DFT results

r2SCAN+rVV10 gives tetragonal ScCu2 (I4/mmm, no. 139) a W_adh with GaN(10−10) (DFT, r²SCAN+rVV10) of 2.82 J/m2 and a r2SCAN+rVV10 wetting ratio with GaN(10−10) of 0.68.

r2SCAN+rVV10 with HSE06 band edges predicts that I-42m Cu2ZnSiTe4(001) on Pm-3m PbTiO3(100) has a valence band offset ΔE_v (positive if lower in PbTiO3) of 2.11 eV and a conduction band offset ΔE_c (positive if lower in PbTiO3) of 0.284 eV.

r2SCAN+rVV10 with HSE06 band edges predicts that monolayer HfS2 on ZrSiS (remark: this method failed a lab check: a barrier's change between two contacts, against spectra) has a Schottky barrier to the conduction band of 0.274 eV and a Schottky barrier to the valence band of 1.78 eV.

r2SCAN+rVV10 gives the Bi2Te3(0001)/YNbO4(010) interface an interfacial work of separation of 0.309 J/m2, a shortest film–substrate distance of 3.23 Å and an interfacial dipole energy of -0.216 eV.

r2SCAN+rVV10 gives the AlAs(100)/Mg2SiO4(101) interface an interfacial work of separation of 1.97 J/m2, a shortest film–substrate distance of 1.75 Å and an interfacial dipole energy of 2.91 eV.

r2SCAN+rVV10 predicts that Fm-3m Al(110) on Ia-3 La2O3(110) has a shortest film–substrate distance of 1.80 Å and an interfacial dipole energy of 3.56 eV.

r2SCAN+rVV10 with HSE06 band edges gives the AlAs(110)/Rb2TeCl6(110) interface a valence band offset ΔE_v (positive if lower in Rb2TeCl6) of 2.03 eV and a conduction band offset ΔE_c (positive if lower in Rb2TeCl6) of 0.935 eV.

r2SCAN+rVV10 predicts that R-3m NaScO2(0001) on P63/mmc MoS2(0001) has an interfacial work of separation of 0.419 J/m2, a shortest film–substrate distance of 2.98 Å and an interfacial dipole energy of -2.34 eV.